{"compound": "reaction in which aqueous H₂O₂ retains its O–O bond while splitting the Ti–N bond of a Ti(OH)₃-NHTi(OH)₃ cluster mimicking an oxidized titanium nitride surface", "system": "3 further explicit waters, etchant at 1 mol/L, a path on which the metal first binds the new group", "method": "ωB97M-V/C-PCM//B3LYP-D4", "remark": "this method missed its lab check; includes the metal's uptake of water; the metal may hold too few waters; forms with a further bridge, which can be much lower, were left out", "Gibbs energy of the reactant complex relative to the separated reactants (25 °C) [kJ/mol]": -23.0, "Gibbs energy of the first transition state relative to the separated reactants (Ti-O forms, 25 °C) [kJ/mol]": -26.1, "Gibbs energy of the first intermediate relative to the separated reactants (with the bond whole and a new group other than water on the metal, 25 °C) [kJ/mol]": -38.4, "Gibbs energy of the second transition state relative to the separated reactants (H transfer, 25 °C) [kJ/mol]": -27.0, "Gibbs energy of the second intermediate relative to the separated reactants (with the bond whole and a new group other than water on the metal, 25 °C) [kJ/mol]": -58.0, "Gibbs energy of the third transition state relative to the separated reactants (H transfer, 25 °C) [kJ/mol]": -51.6}
{"compound": "acidic Si–O hydrolysis (cluster: Si(OSiH₃)(OH)₂-OSiH₃, model for: SiO₂, etchant: aq. H₃O⁺)", "system": "2 further explicit waters, etchant at 1 mol/L, associative path", "method": "LC-ωPBE-D3(BJ)/SMD//B3LYP-D4", "remark": "this method missed its lab check; probably too high, as the hydronium must stay beside the bond", "Gibbs energy of the reactant complex relative to the separated reactants (25 °C) [kJ/mol]": 24.9, "Gibbs energy of the first transition state relative to the separated reactants (Si-O forms and H transfer, 25 °C) [kJ/mol]": 83.1, "Gibbs energy of the intermediate relative to the separated reactants (adduct, 25 °C) [kJ/mol]": 72.0, "Gibbs energy of the second transition state relative to the separated reactants (Si-O breaks and H transfer, 25 °C) [kJ/mol]": 85.8, "Gibbs energy of the product complex relative to the separated reactants (25 °C) [kJ/mol]": 45.4}
{"compound": "H₃PO₄-induced splitting of Ti(OH)₃-OTi(OH)₃ (TiO₂ model cluster) at its Ti–O bond under aqueous conditions", "system": "1 further explicit water, etchant at 1 mol/L, a path on which the metal first binds the new group", "method": "PBE0-D3(BJ)/SMD//B3LYP-D4", "remark": "this method missed its lab check; includes the metal's uptake of water; the metal may hold too few waters; forms with a further bridge, which can be much lower, were left out", "Gibbs energy of the reactant complex relative to the separated reactants (25 °C) [kJ/mol]": -13.5, "Gibbs energy of the first transition state relative to the separated reactants (Ti-O forms, 25 °C) [kJ/mol]": -7.0, "Gibbs energy of the first intermediate relative to the separated reactants (with the bond whole and a new group other than water on the metal, 25 °C) [kJ/mol]": -37.9, "Gibbs energy of the second transition state relative to the separated reactants (H transfer, 25 °C) [kJ/mol]": 4.3, "Gibbs energy of the second intermediate relative to the separated reactants (with the bond whole and a new group other than water on the metal, 25 °C) [kJ/mol]": -10.7, "Gibbs energy of the third transition state relative to the separated reactants (Ti-O forms, 25 °C) [kJ/mol]": 7.6}
{"compound": "oxidative attack of ClO⁻ on the Si–Si bond of the Si(SiH₃)₃–SiH₃ cluster model of Si in water", "system": "3 further explicit waters, etchant at 1 mol/L, multistep oxidation", "method": "ωB97M-V/C-PCM//B3LYP-D4", "remark": "this method missed its lab check", "Gibbs energy of the reactant complex relative to the separated reactants (25 °C) [kJ/mol]": 39.5, "Gibbs energy of the intermediate relative to the separated reactants (with the bond whole, 25 °C) [kJ/mol]": 38.6, "Gibbs energy of the second transition state relative to the separated reactants (Si-O forms, Si-Si breaks and O-Cl breaks, 25 °C) [kJ/mol]": 52.0, "Gibbs energy of the product complex relative to the separated reactants (25 °C) [kJ/mol]": -440.8}